Calculated properties

1. Ca1 Na6 O16 S4 (P-1, triclinic): r2SCAN+rVV10 heat of formation -2.08 eV per atom
2. Ca1 Cs2 Pt2 (Ibam, orthorhombic): DFT-HSE06 calculated electronic band gap 1.91 eV
3. Ga1 In1 Sb2 (I-42d, tetragonal), (110) surface plane: DFT-r2SCAN ionization potential (IP) 4.73 eV
4. Ca1 O4 Y2 (Pnma, orthorhombic), (001) surface plane: G0W0@r2SCAN, with the vacuum from r2SCAN G0W0 ionization potential of the most stable surface 7.33 eV, EA (G0W0, most stable surface) 1.18 eV